{"formula": "amorphous In-Ga-Zn-O (In:Ga:Zn = 1:3:2)", "case": "In atom (neighbours O at 2.09, 2.10, 2.11, 2.17 and 2.18 Å; nearest metal Zn at 2.89 Å), defect-free, quenched sample 4", "xc": "HSE06 ΔSCF on r2SCAN geometries", "remark": "not checked against measurements; a learned potential made the glass", "In 3d core-level shift (CLS) from the mean In binding energy in the pristine film [eV]": -0.21}
{"formula": "Cu", "sg": "Fm-3m", "case": "kink in the B step (close-packed, with a triangular microfacet) on the (111) surface, unreconstructed, from the vicinal (17 19 9) surface with kinks 11.4 Å apart and terraces 7.3 Å wide, mean over the Cu atoms with 9 neighbours within 3.03 Å", "xc": "DFT-PBEsol", "outward relaxation perpendicular to the vicinal surface relative to the bulk-terminated position [Å]": -0.01, "average change from bulk in the lengths of bonds to neighboring atoms [%]": -0.7, "centre of the occupied d band (εd − EF) [eV]": -2.58}
{"formula": "layered hexagonal (held flat) GaN with Zn on 8.33% of the cation sites and Hf on 8.33% of the cation sites", "case": "stress-free, one quasi-random Ga40Zn4Hf4N48 cell", "xc": "r2SCAN+rVV10", "effective coordination number of nitrogen": 3.6, "d_mean(N), bond length [Å]": 1.963}
{"formula": "freestanding Hf0.5Zr0.5O2 membrane with (111) faces and 5 cation layers, derived from the centrosymmetric Pbcn polymorph", "case": "indexed on a 4.9 × 5.7 × 5.2 Å cell, Hf and Zr in alternate planes, with 2 H2O taken up on each face per 48 Å² cell", "xc": "r2SCAN on r2SCAN+rVV10 geometries", "remark": "not checked against measurements", "energy with respect to the bulk monoclinic (P21/c) phase and isolated H2O at 0 K [meV per cation]": 178.7, "polymorph energy of the bulk from which the slab was cut, measured from the monoclinic (P21/c) bulk [meV per cation]": 107.4}
{"formula": "lone H2O molecule on a substrate-free, pristine SiO2 sheet with the hexagonal bilayer structure", "case": "in its physisorption well", "xc": "HSE06-D3(BJ) on r2SCAN+rVV10 geometries", "calculated Eg at Γ (84-atom periodic sheet) [eV]": 6.37}
{"formula": "single W adatom on diamond(111), with one H on each top C atom", "xc": "transition-state theory on PBEsol", "remark": "the same calculation in r2SCAN+rVV10 missed its lab check on barriers; a lower site between the capping atoms may have been missed; the prefactor is assumed, and may be tenfold off; only a scale, as the barrier is under 3 kT", "k_hop per path along the easiest direction (T = 25 °C) [s⁻¹]": 4.6e+12, "k_hop per path along the easiest direction (T = 100 °C) [s⁻¹]": 6.1e+12, "k_hop per path along the easiest direction (T = 250 °C) [s⁻¹]": 9.1e+12, "k_hop per path along the easiest direction (T = 400 °C) [s⁻¹]": 1.2e+13}
{"formula": "rhenium substituting for molybdenum next to one hydrogen adatom in free-standing monolayer 2H-MoTe2", "xc": "hybrid DFT (HSE06)", "remark": "the same atoms are lower as another defect; such sites, shapes and spins missed their lab check", "d_min(Re–Te) in charge state 0 [Å]": 2.63, "net atomic charge of Re from Bader analysis, charge state 0 [e]": 0.16, "d_min(H–Mo) in charge state 0 [Å]": 1.72, "out-of-plane height of H above the monolayer's outer atomic plane in the 0 charge state [Å]": 0.04, "net atomic charge of H from Bader analysis, charge state 0 [e]": -0.22, "overall spin moment when the charge is -1 [Bohr magnetons]": 1}
{"formula": "the reaction CH2OH* → CH2* + OH* on Ni/Si-terminated NiSi(010) (axes b < a < c)", "xc": "RPBE//rev-vdW-DF2", "remark": "not checked against measurements", "reaction energy with each species adsorbed separately [eV]": -1.41}